Simulation summary

Within rev-vdW-DF2, the band of the Si-O stretch of OH bonded to Si (mixed with the bend of OH bonded to Si; motion of the slab's own bonds; one mode per cell) at the reacting site after the step H2O(g) → OH* + H* (at two bonded surface atoms (bare Si and bare Si)) on otherwise H-covered Si(110) (1.3 nm² cell) (remark: the product may have lower forms) is found to have a mean bond length ⟨r⟩ of the stretching bonds of 1.679 Å.

Within r2SCAN+rVV10, the band of the Si-O stretch of O bonded to Hf and Si (mixed with the Hf-O stretch of O bonded to Hf and Si; one mode per cell) at the reacting site before the step O-Hf(C5H5)2Cl* + H2O → O-Hf(C5H5)2(OH)* + HCl (earlier: HfCp2Cl2 binds at O-H and loses Cl as HCl) on (101) surface of α-cristobalite SiO2 with 4.9 Q³ silanols/nm² (1.6 nm² per periodic cell) is found to have a mean bond length ⟨r⟩ of the stretching bonds of 1.603 Å, a bond-projected interatomic force constant in Cartesian coordinates of 26.4 eV/Å² and a contrib. of named motion to band of 68 %.

Within GGA-PBEsol, the band of the symmetric Hf-N stretch of N bonded to two C and Hf (mixed with the rock of CH3 bonded to N; symmetric N-C stretch of CH3 bonded to N; one mode per cell) at the reacting site after the step Ge-H* + Hf(NMe2)4 → Ge-Hf(NMe2)3* + HNMe2 on Ge(100)-(2×1) with the dangling bond of each dimer atom saturated by H (1.3 nm² per periodic cell) (remark: the product may have lower forms) is found to have a mean bond length ⟨r⟩ of the stretching bonds of 2.004 Å.

Within r2SCAN+rVV10, the band of the antisymmetric Si-C stretch of CH3 bonded to Si (mixed with the Al-O stretch of OH bonded to two Al; rock of CH3 bonded to Si; 2 modes per cell) at the reacting site before the step O-SiMe3* + TiCl4 → O-TiCl3* + SiMe3Cl (earlier: SiMe3(NMe2) binds at O-H and loses NMe2 as HNMe2) on hydroxylated α-Al2O3(0001), with 15.3 bridging OH per nm² (1.4 nm² cell) is found to have a mean bond length ⟨r⟩ of the stretching bonds of 1.881 Å, a bond-projected interatomic force constant in Cartesian coordinates of 13.8 eV/Å² and a contrib. of named motion to band of 42 %.

The band of the Hf-O stretch of OH bonded to Hf and In (mixed with the In-O stretch of OH bonded to Hf and In; one mode per cell) at the reacting site after the step O-HfCl3* + H2O → O-HfCl2(OH)* + HCl (earlier: HfCl4 binds at O-H and loses Cl as HCl) on amorphous InGaZnO4 slab bearing 6.9 OH per square nanometer of surface (1.2 nm² per periodic cell) was studied in GGA-PBEsol (remark: one small patch, and a learned potential made the glass; other bonds also changed, which the equation doesn't show; the product may have lower forms), where its mean bond length ⟨r⟩ of the stretching bonds equals 2.163 Å.

Within rev-vdW-DF2, the band of the C-H stretch of CH3 bonded to N (the highest in wavenumber of 3 such; 2 modes per cell) at the reacting site after the step SiMe3(NMe2) → SiMe3* + NMe2* on MgO(100) (bare) (1.4 nm² per periodic cell) (remark: the product may have lower forms) is found to have a mean bond length ⟨r⟩ of the stretching bonds of 1.104 Å.

Within rev-vdW-DF2, the band of the Si-O stretch of OH bonded to Si (the higher in wavenumber of 2 such; one mode per cell) at the reacting site before the step O-H* + MoO2Cl2 → O-MoO2Cl* + HCl on OH-terminated 4H-SiC(0001) (one OH per surface Si atom) (1.0 nm² per periodic cell) (remark: an idealized termination) is found to have a mean bond length ⟨r⟩ of the stretching bonds of 1.670 Å.

Within r2SCAN+rVV10, the band of the antisymmetric Mo-C stretch of C bonded to three Mo, O and W (the 3rd highest in wavenumber of 3 such; one mode per cell) at the reacting site after the step W(CO)6 → W(CO)5* + CO* on bare Mo(110) (1.1 nm² cell) (remark: the product may have lower forms) is found to have a mean bond length ⟨r⟩ of the stretching bonds of 2.214 Å, a bond-projected interatomic force constant in Cartesian coordinates of 4.2 eV/Å² and a contrib. of named motion to band of 20 %.

Within r2SCAN+rVV10, the band of the symmetric N-C stretch of CH3 bonded to N (one mode per cell) at the reacting site after the step SiMe3(NMe2) → SiMe3* + NMe2* on clean hexagonal La2O3(0001) (1.2 nm² per periodic cell) (remark: the product may have lower forms) is found to have a mean bond length ⟨r⟩ of the stretching bonds of 1.451 Å, a bond-projected interatomic force constant in Cartesian coordinates of 18.6 eV/Å² and a contrib. of named motion to band of 74 %.

Within GGA-PBEsol, the band of the C-C stretch of CH bonded to two C and Ir (mixed with the skeletal bend at Ir bonded to two C and 9 Ir; the 3rd highest in wavenumber of 3 such; one mode per cell) at the reacting site after the step RuCp2 → Ru(C5H5)* + C5H5* on bare Ir(111) (1.0 nm² cell) (remark: the product may have lower forms) is found to have a mean bond length ⟨r⟩ of the stretching bonds of 1.479 Å.

The band of the Si-N stretch of NH2 bonded to Si (mixed with the motion of the slab's own bonds; 5 modes per cell) at the reacting site before the step N-H* + Hf(NEtMe)4 → N-Hf(NEtMe)3* + HNEtMe on β-Si3N4(0001) with 6.0 NH2/nm² and 6.0 NH/nm² (1.5 nm² per periodic cell) was studied in r2SCAN+rVV10, where its mean bond length ⟨r⟩ of the stretching bonds equals 1.728 Å and its bond-projected interatomic force constant in Cartesian coordinates equals 20.2 eV/Å².

The band of the symmetric C-H stretch of CH3 bonded to Si (3 modes per cell) at the reacting site after the step SiMe3(NMe2) → SiMe3* + NMe2* on clean (100) surface of copper (1.0 nm² per periodic cell) was studied in r2SCAN+rVV10 (remark: the product may have lower forms), where its mean bond length ⟨r⟩ of the stretching bonds equals 1.098 Å and its bond-projected interatomic force constant in Cartesian coordinates equals 29.2 eV/Å².

Within GGA-PBEsol, the band of the symmetric C-H stretch of CH3 bonded to Si (the higher in wavenumber of 2 such; 2 modes per cell) at the reacting site after the step SiMe3Cl → SiMe3* + Cl* on bare monoclinic HfO2(-111) (1.3 nm² cell) (remark: the product may have lower forms) is found to have a mean bond length ⟨r⟩ of the stretching bonds of 1.104 Å.

Within rev-vdW-DF2, the band of the O-H stretch of weakly hydrogen-bonded OH bonded to Si (2 modes per cell) at the reacting site after the step O-H* + HfCl4 → O-HfCl3* + HCl on Si0.5Ge0.5(100), with OH on each dimer's Si and H on its Ge, on alternate sides of the row (1.2 nm² per periodic cell) (remark: one random arrangement of the alloy; the product may have lower forms) is found to have a mean bond length ⟨r⟩ of the stretching bonds of 0.974 Å.

Within rev-vdW-DF2, the band of the C-H stretch of CH3 bonded to Ru and Si (the lower in wavenumber of 2 such; 2 modes per cell) at the reacting site after the step SiHMe3 → SiMe3* + H* on bare Ru(0001) (1.0 nm² cell) (remark: the product may have lower forms) is found to have a mean bond length ⟨r⟩ of the stretching bonds of 1.137 Å.

Within r2SCAN+rVV10, the band of the symmetric Rh-O stretch of OH bonded to three Rh (one mode per cell) at the reacting site after the step H2O → OH* + H* (H2O dissociates at a bond to H) on clean (111) surface of rhodium (1.0 nm² per periodic cell) (remark: the product may have lower forms) is found to have a mean bond length ⟨r⟩ of the stretching bonds of 2.137 Å and a bond-projected interatomic force constant in Cartesian coordinates of 4.8 eV/Å².